{"formula": "K2BaUTe4", "sg": "P2/m, monoclinic", "xc": "HSE06", "calculated minimum direct band gap [eV]": 1.89}
{"formula": "Sr3Cr2ZrO9", "sg": "C2, monoclinic", "xc": "r2SCAN+U", "calculated minimum direct band gap [eV]": 0.80}
{"formula": "Tl2ReCl6", "sg": "Fm-3m, cubic", "xc": "HSE06", "calculated minimum direct band gap [eV]": 3.03}
{"formula": "ScAlTeO6", "sg": "P-31c", "xc": "HSE06", "calculated minimum direct band gap [eV]": 5.40, "calculated SOC-corrected band gap [eV]": 5.30, "calculated minimum vertical band gap in the presence of SOC [eV]": 5.41}
{"formula": "KHg2VBr8", "sg": "P-1, triclinic", "xc": "HSE06", "calculated minimum direct band gap [eV]": 2.51, "calculated SOC-corrected band gap [eV]": 2.48}
{"formula": "Bi2ScInO6", "sg": "R3", "xc": "r2SCAN", "calculated minimum direct band gap [eV]": 3.69, "calculated SOC-corrected band gap [eV]": 3.03}
{"formula": "Ti2TeSe", "sg": "P21/c", "xc": "HSE06", "calculated minimum direct band gap [eV]": 0.58}
{"formula": "UPCl10", "sg": "P-1, triclinic", "xc": "HSE06", "calculated minimum direct band gap [eV]": 3.80}
{"formula": "WMoTe3Se", "sg": "P-6m2, hexagonal", "xc": "HSE06", "calculated minimum direct band gap [eV]": 0.65, "calculated SOC-corrected band gap [eV]": 0.33, "calculated minimum vertical band gap in the presence of SOC [eV]": 0.33}
{"formula": "SrPdF4", "sg": "I4/mcm, tetragonal", "xc": "GW (G0W0@r2SCAN)", "calculated minimum direct band gap [eV]": 5.20, "Z_VBM": 0.78, "quasiparticle weight at the conduction band minimum": 0.78, "calculated SOC-corrected band gap [eV]": 5.16, "calculated minimum vertical band gap in the presence of SOC [eV]": 5.16}
{"formula": "Mg2Ga3CrS8", "sg": "R-3m, rhombohedral", "xc": "HSE06", "calculated minimum direct band gap [eV]": 2.34}
{"formula": "RbY2InS4", "sg": "P-6m2, hexagonal", "xc": "r2SCAN+rVV10", "calculated minimum direct band gap [eV]": 2.51}
{"formula": "Ag2MgF8", "sg": "P21/c, monoclinic", "xc": "HSE06", "calculated minimum direct band gap [eV]": 3.21, "calculated SOC-corrected band gap [eV]": 3.17}
{"formula": "Bi2O(SeO4)2", "sg": "P-1, triclinic", "xc": "HSE06", "calculated minimum direct band gap [eV]": 4.57, "calculated SOC-corrected band gap [eV]": 4.06, "calculated minimum vertical band gap in the presence of SOC [eV]": 4.07}
{"formula": "DyHfF7", "sg": "P21", "xc": "HSE06", "remark": "4f levels left out", "calculated minimum direct band gap [eV]": 9.21, "calculated SOC-corrected band gap [eV]": 9.12, "calculated minimum vertical band gap in the presence of SOC [eV]": 9.13}
{"formula": "CsHg2MnCl8", "sg": "P-1, triclinic", "xc": "HSE06", "calculated minimum direct band gap [eV]": 2.64, "calculated SOC-corrected band gap [eV]": 2.55}
{"formula": "Rb2SiH4", "sg": "P21/m, monoclinic", "xc": "HSE06", "calculated minimum direct band gap [eV]": 3.82, "calculated SOC-corrected band gap [eV]": 3.73}
{"formula": "In3AlO6", "sg": "R-3", "xc": "HSE06", "calculated minimum direct band gap [eV]": 3.49, "calculated SOC-corrected band gap [eV]": 3.34}
{"formula": "Ag3VO4", "sg": "Pmn21, orthorhombic", "xc": "r2SCAN", "calculated minimum direct band gap [eV]": 1.13}
{"formula": "FrRb3Au4", "sg": "R-3m, rhombohedral", "xc": "HSE06", "calculated minimum direct band gap [eV]": 1.86, "calculated SOC-corrected band gap [eV]": 0.52, "calculated minimum vertical band gap in the presence of SOC [eV]": 1.44}
{"formula": "Sc2(CN2)3", "sg": "C2/m, monoclinic", "xc": "HSE06", "calculated minimum direct band gap [eV]": 3.31, "calculated SOC-corrected band gap [eV]": 2.90}
{"formula": "C4H4Cl4O3", "sg": "P21/c, monoclinic", "xc": "HSE06", "calculated minimum direct band gap [eV]": 6.39, "calculated SOC-corrected band gap [eV]": 6.39}
{"formula": "AcBiAs2", "sg": "Pm", "xc": "HSE06", "calculated minimum direct band gap [eV]": 0.62, "calculated SOC-corrected band gap [eV]": 0.00}
{"formula": "La2ZnIrO6", "sg": "R-3, rhombohedral", "xc": "HSE06", "calculated minimum direct band gap [eV]": 1.43}
{"formula": "La3YO6", "sg": "R-3, rhombohedral", "xc": "HSE06", "calculated minimum direct band gap [eV]": 5.38, "calculated SOC-corrected band gap [eV]": 5.37}
{"formula": "HfS2", "sg": "R-3m, rhombohedral", "xc": "GW (G0W0@r2SCAN)", "calculated minimum direct band gap [eV]": 3.05, "Z_VBM": 0.76, "quasiparticle weight at the conduction band minimum": 0.78, "calculated SOC-corrected band gap [eV]": 2.14, "calculated minimum vertical band gap in the presence of SOC [eV]": 3.05, "expt.": "HfS2 (phase not stated): band gap 1.96 eV (single crystal, 298 K, indirect, E perpendicular to c, optical transmission)"}
{"formula": "C2H6Br2SSe", "sg": "P21/c, monoclinic", "xc": "HSE06", "calculated minimum direct band gap [eV]": 3.30, "calculated SOC-corrected band gap [eV]": 3.28}
{"formula": "RbAgThS3", "sg": "Cmcm", "xc": "HSE06", "calculated minimum direct band gap [eV]": 3.41, "calculated SOC-corrected band gap [eV]": 3.36, "calculated minimum vertical band gap in the presence of SOC [eV]": 3.41}
{"formula": "K2C6O4Br2·2H2O", "sg": "P21/c", "xc": "HSE06", "calculated minimum direct band gap [eV]": 2.30, "calculated SOC-corrected band gap [eV]": 2.28}
{"formula": "C12H32S2Si4", "sg": "P-1, triclinic", "xc": "HSE06", "calculated minimum direct band gap [eV]": 5.16, "calculated SOC-corrected band gap [eV]": 4.95}
{"formula": "ZnCr3(SO4)6", "sg": "R3", "xc": "HSE06", "calculated minimum direct band gap [eV]": 0.83}
{"formula": "FrBrF2", "sg": "R-3m, rhombohedral", "xc": "HSE06", "calculated minimum direct band gap [eV]": 4.96, "calculated SOC-corrected band gap [eV]": 4.71, "calculated minimum vertical band gap in the presence of SOC [eV]": 4.81}